Calculated properties

With SevenNet-l3i5 (machine-learned potential), we obtain for a (110) slab of In<sub>3</sub>Te (space group P4/mmm) (d<sub>slab</sub> = 13.9 Å) a surface energy σ of 0.18 J m⁻².

With mBEEF, we obtain for a (0001) slab of Rh<sub>2</sub>Pd<sub>3</sub> (space group R-3m) (d<sub>slab</sub> = 11.1 Å) (remark: doubtful: it includes the strain energy of another functional's geometry) a surface energy σ of 2.45 J m⁻².

With PET-MAD-S 1.6 (machine-learned potential), we obtain for a (010) slab of ordered Cs<sub>0.4</sub>Li<sub>0.6</sub>At (space group C2/m) (d<sub>slab</sub> = 9.6 Å) a surface energy σ of 0.12 J m⁻².

Calculations on the (010) surface of ZrGe (space group Cmcm) (15.1 Å film) with r2SCAN meta-GGA yield a surface energy σ of 1.48 J m⁻².

With PET-OMat-S (machine-learned potential), we obtain for a (001) slab of copper molybdate-III (space group P-1) (d<sub>slab</sub> = 11.6 Å) (remark: not the ground state) a surface energy σ of 0.26 J m⁻².

With HISS+SOC, we obtain for a (110) slab of HfTiMoNi (space group P4mm) (d<sub>slab</sub> = 6.7 Å) (remark: doubtful: it includes the strain energy of another functional's geometry) a surface energy σ of 2.30 J m⁻².

With r2SCAN meta-GGA, we obtain for a (010) slab of Pb<sub>4</sub>SnSe<sub>2</sub>Te<sub>3</sub> (space group Imm2) (d<sub>slab</sub> = 12.6 Å) a surface energy σ of 0.13 J m⁻².

With BEEF-vdW, we obtain for a (100) slab of KHSe<sub>3</sub> (space group P-1) (d<sub>slab</sub> = 6.3 Å) (remark: doubtful: it includes the strain energy of another functional's geometry) a surface energy σ of 0.18 J m⁻².

Calculations on a (010) slab of Hf<sub>2</sub>RuSi<sub>2</sub> (space group C2/m) (d<sub>slab</sub> = 4.0 Å) with r2SCAN meta-GGA yield a surface energy σ of 2.45 J m⁻².

With DFT-LDA, we obtain for a (001) slab of UPt (space group Cmcm) (d<sub>slab</sub> = 9.9 Å) a surface energy σ of 1.85 J m⁻².

Calculations on the (100) surface of Mg3S2Se (space group Immm) (3.7 Å film) with r2SCAN+SOC (remark: doubtful: it includes the strain energy of another functional's geometry) yield a surface energy σ of 0.68 J m⁻².

With MACE-MPA-0 (machine-learned potential), we obtain for the (010) surface of Ag4Al3 (space group Cm) (7.4 Å film) a surface energy σ of 0.85 J m⁻².

With MACE-MPA-0+D3(BJ) (machine-learned potential), we obtain for a (11-20) slab of Mg<sub>2</sub>Zn<sub>3</sub>S<sub>4</sub>Te (space group R3m) (d<sub>slab</sub> = 5.9 Å) a surface energy σ of 0.55 J m⁻².

With MACE-MPA-0 (machine-learned potential), we obtain for a (10-11) slab of Pd<sub>2</sub>Ni<sub>3</sub> (space group R-3m) (d<sub>slab</sub> = 6.8 Å) a surface energy σ of 1.88 J m⁻².

Calculations on a (110) slab of TiVCrMn (space group P4mm) (d<sub>slab</sub> = 8.2 Å) with r2SCAN meta-GGA (remark: doubtful: the cells may be in different spin or electronic states, so their differences needn't come from the stated change) yield a surface energy σ of 2.92 J m⁻².

Calculations on the (10-10) surface of Nb2CuAl3 (space group P63/mmc) (13.3 Å film) with HISS (remark: doubtful: it includes the strain energy of another functional's geometry) yield a surface energy σ of 2.43 J m⁻².

Calculations on the (001) surface of Mg5ZnGa6 (space group Immm) (19.0 Å film) with HISS (remark: doubtful: it includes the strain energy of another functional's geometry) yield a surface energy σ of 0.70 J m⁻².

Calculations on a (11-20) slab of BiGaO<sub>3</sub> (space group R-3) (d<sub>slab</sub> = 5.2 Å) with HSE06 hybrid DFT yield a surface energy σ of 0.34 J m⁻².

Calculations on a (100) slab of MgPd<sub>5</sub>Zn<sub>2</sub> (space group I4/mmm) (d<sub>slab</sub> = 10.2 Å) with DFT (PBEsol) yield a surface energy σ of 1.62 J m⁻².

Calculations on the (110) surface of Mn2AlSi (space group P4/mmm) (8.1 Å film) with PET-OMat-S (machine-learned potential) yield a surface energy σ of 1.56 J m⁻².

With HSE06 hybrid DFT, we obtain for the (101) surface of Ti5AlSb2 (space group I4/mcm) (9.2 Å film) (remark: doubtful: it includes the strain energy of another functional's geometry) a surface energy σ of 1.70 J m⁻².

With SevenNet-l3i5 (machine-learned potential), we obtain for a (110) slab of ruthenium (space group Fm-3m) (d<sub>slab</sub> = 16.0 Å) a surface energy σ of 3.12 J m⁻².

With r2SCAN+SOC, we obtain for a (100) slab of CaMgIn (space group P4/nmm) (d<sub>slab</sub> = 8.9 Å) a surface energy σ of 0.80 J m⁻².

With DFT (PBEsol), we obtain for a (100) slab of Co<sub>3</sub>AlSi<sub>5</sub> (space group C2/c) (d<sub>slab</sub> = 11.4 Å) a surface energy σ of 1.94 J m⁻².

With HSE06 hybrid DFT, we obtain for a (101) slab of LuPb<sub>2</sub> (space group I4/mmm) (d<sub>slab</sub> = 10.9 Å) (remark: doubtful: it includes the strain energy of another functional's geometry) a surface energy σ of 0.63 J m⁻².

With r2SCAN+SOC, we obtain for a (100) slab of AuCu<sub>2</sub>SiS<sub>4</sub> (space group I-42m) (d<sub>slab</sub> = 13.4 Å) (remark: doubtful: it includes the strain energy of another functional's geometry) a surface energy σ of 0.51 J m⁻².

With PET-OMat-S (machine-learned potential), we obtain for a (101) slab of Mg<sub>2</sub>GeSe<sub>4</sub> (space group I-42m) (d<sub>slab</sub> = 5.2 Å) a surface energy σ of 0.17 J m⁻².

Calculations on a (100) slab of Sr<sub>2</sub>Sb (space group I4/mmm) (d<sub>slab</sub> = 4.9 Å) with DFT-LDA (remark: doubtful: it includes the strain energy of another functional's geometry) yield a surface energy σ of 0.47 J m⁻².

Calculations on a (11-20) slab of MgPb<sub>3</sub>SnS<sub>5</sub> (space group R3m) (d<sub>slab</sub> = 8.1 Å) with r2SCAN meta-GGA (remark: doubtful: the cells may differ in a second way, such as a distortion that only some of them made, so their differences needn't come from the stated change) yield a surface energy σ of 0.22 J m⁻².

Calculations on the (100) surface of Ni2GaGe2 (space group Pmmn) (8.0 Å film) with SevenNet-0 (machine-learned potential) yield a surface energy σ of 0.53 J m⁻².

Calculations on a (100) slab of Pt<sub>4</sub>Pd<sub>3</sub> (space group Immm) (d<sub>slab</sub> = 6.9 Å) with HSE06 hybrid DFT (remark: doubtful: it includes the strain energy of another functional's geometry) yield a surface energy σ of 1.76 J m⁻².

Calculations on a (100) slab of MgNiO<sub>3</sub> (space group Pnma) (d<sub>slab</sub> = 10.2 Å) with DFT (PBEsol) yield a surface energy σ of 1.50 J m⁻².